{"compound": "B1 aluminum nitride", "system": "Ag on the Al site (AgAl), on 1 of 27 sublattice sites", "method": "HISS", "calculated widest band gap in the vicinity of the Fermi level [eV]": 4.067, "calculated gap between the highest occupied and lowest unoccupied levels [eV]": 1.770, "total spin moment per cell [μB]": 2, "maximum atom-resolved spin moment [μB]": 0.756, "lab value": "undoped AlN (wurtzite, P63mc): band gap 6.2 eV (298 K)"}
{"compound": "ordered GaP0.5Sb0.5 (110)", "space_group": "I-42d", "system": "film 8.2 angstroms in thickness", "method": "PBEsol", "valence band maximum below the vacuum level [eV]": 4.92}
{"compound": "AgGaS2", "space_group": "P3m1", "method": "r2SCAN", "calculated E_g [eV]": 1.21, "lab value": "AgGaS2 (phase not stated): band gap 2.7 eV (single crystal, approximate)"}
{"compound": "Ca3Ni4Si4N3", "space_group": "I4/mmm", "system": "Al on the Si site (AlSi) (site 1 of 2), dopant: Al, 25%", "method": "HSE06", "density of states within about 0.4 eV of the Fermi energy [states/eV per atom]": 0.164}